DFT results

Calculations on a Br substitutional on F in alpha-aluminium trifluoride [R$\bar{3}$c] with DFT-HSE06 yield a distance between Br and its nearest neighbor Al in the 0 charge state of 2.28 Å and a distance of the Br atom from the lattice site, charge 0 of 0.75 Å.